DFT results

tetragonal Nb4N5(001) slab in I4/m by DFT-PBEsol => surface energy 1.41 J/m^2
monoclinic SrCaHf2O6(101) slab in P21/m by r2SCAN+rVV10 => surface energy 1.54 J/m^2
monoclinic Na4Hf3Ti9N16(102) slab in Pm by DFT-r2SCAN => surface energy 1.33 J/m^2
brannerite-type MgV2O6 in C2/m, (111) surface by r2SCAN+rVV10 => surface energy 0.95 J/m^2
orthorhombic YScGa4(103) slab in Imm2 by DFT-r2SCAN => surface energy 1.06 J/m^2
orthorhombic NaLa2Ti6Bi10(001) slab in Fmmm by r2SCAN+rVV10 => surface energy 0.18 J/m^2
rhombohedral Hf2NSe2(0001) slab in R-3m by vdW-DF-cx => surface energy 0.21 J/m^2
TlV4Se4S4 in Cm, (201) surface by DFT-r2SCAN => surface energy 0.22 J/m^2
monoclinic MgZnBeTe3(010) slab in Cc by r2SCAN+rVV10 => surface energy 0.43 J/m^2
HfGeO4 in P21/c, (011) surface by DFT-r2SCAN => surface energy 1.22 J/m^2
rhombohedral Er3PdCu(2-1-16) slab in R3 by DFT-r2SCAN => surface energy 1.16 J/m^2
tetragonal Lu5Ag2Sb(001) slab in I4/mcm by r2SCAN+rVV10 => surface energy 1.25 J/m^2
triclinic Na2ZrGe2O7(001) slab in P-1 by r2SCAN+rVV10 => surface energy 1.13 J/m^2
MgZr4Pt4Au2Pb4Sn in I-4, (110) surface by r2SCAN+rVV10 => surface energy 1.53 J/m^2
trigonal Hf3TaWSi3N(3-1-21) slab in P-31m by DFT-PBEsol => surface energy 2.60 J/m^2
trigonal dicopper selenide (Cu2Se) in P-3m1, (0001) surface plane by DFT-r2SCAN => surface energy 0.06 J/m^2